First-principles data

## NiSi2P3 (Imm2), +1.5% uniaxial strain along [001]
vdW-DF-C09 results
near-Fermi-level density of states (DOS, window half-width ≈ 0.2 eV): 0.219 states/eV per atom

## Lu3Co2Zn (P4/mmm)
BEEF-vdW results
near-Fermi-level density of states (DOS, window half-width ≈ 0.2 eV): 0.568 states/eV per atom
near-EF spin polarization: 4.30 %
largest local magnetic moment (spin contribution): 0.718 μ_B

## V3TiC2N2 (P-6m2, no. 187)
PBEsol results
near-Fermi-level density of states (DOS, window half-width ≈ 0.2 eV): 0.743 states/eV per atom
near-EF spin polarization: 30.58 %
largest local magnetic moment (spin contribution): 0.381 μ_B

## TiAl3-type InPd3, (001) biaxial strain, ε∥ = -3%, ε⊥ = 0
LDA results
near-Fermi-level density of states (DOS, window half-width ≈ 0.2 eV): 0.481 states/eV per atom
mean Fermi velocity ⟨vF⟩: 5.596 10⁵ m/s

## In4CuAu4 (I-42m, no. 121)
r²SCAN results
remark: doubtful: this method may have relaxed the cell to another structure than the given one
near-Fermi-level density of states (DOS, window half-width ≈ 0.2 eV): 0.305 states/eV per atom

## NbTa3 (Cmcm, no. 63), under +2.25% shear between [001] and [100]
PBEsol results
near-Fermi-level density of states (DOS, window half-width ≈ 0.2 eV): 1.329 states/eV per atom
strain energy per atom: 1.784 meV atom⁻¹
shearing stress: 1.447 GPa

## Al2Co (Fm-3m, no. 225)
HSE12s results
near-Fermi-level density of states (DOS, window half-width ≈ 0.2 eV): 0.471 states/eV per atom
mean Fermi velocity ⟨vF⟩: 7.953 10⁵ m/s

## A7 P, -2% isotropic strain within the (0001) plane
HSE12s results
near-Fermi-level density of states (DOS, window half-width ≈ 0.2 eV): 0.148 states/eV per atom

## VFe2Pt2 (C2/m), -2% uniaxial strain along [010]
PBEsol results
remark: doubtful
near-Fermi-level density of states (DOS, window half-width ≈ 0.2 eV): 1.019 states/eV per atom
near-EF spin polarization: -29.73 %
largest local magnetic moment (spin contribution): 2.519 μ_B
strain energy per atom: 2.197 meV atom⁻¹
longitudinal stress in uniaxial tension (+) or compression (−): -2.619 GPa

## Pd4Pt2Cu2Fe (Imm2, no. 44)
r²SCAN results
near-Fermi-level density of states (DOS, window half-width ≈ 0.2 eV): 0.555 states/eV per atom
near-EF spin polarization: -19.42 %
largest local magnetic moment (spin contribution): 3.419 μ_B

## MoSiO2 (P3m1), at 4 GPa
HSE06 results
near-Fermi-level density of states (DOS, window half-width ≈ 0.2 eV): 0.229 states/eV per atom
mean Fermi velocity ⟨vF⟩: 8.252 10⁵ m/s

## 1T-VS2, 1.5 GPa
HSE06+D3(BJ) results
near-Fermi-level density of states (DOS, window half-width ≈ 0.2 eV): 0.455 states/eV per atom

## Nb3RuC2N2 (P3m1, no. 156)
PBEsol results
near-Fermi-level density of states (DOS, window half-width ≈ 0.2 eV): 0.436 states/eV per atom

## CdHg4Se2Te3 (C2/m), at 1.5 GPa
r²SCAN results
near-Fermi-level density of states (DOS, window half-width ≈ 0.2 eV): 0.428 states/eV per atom

## MnP-type MoAs (Pnma, no. 62)
PBEsol results
near-Fermi-level density of states (DOS, window half-width ≈ 0.2 eV): 0.578 states/eV per atom

## V3B4 (Immm, no. 71), 6 GPa
PBEsol results
near-Fermi-level density of states (DOS, window half-width ≈ 0.2 eV): 0.393 states/eV per atom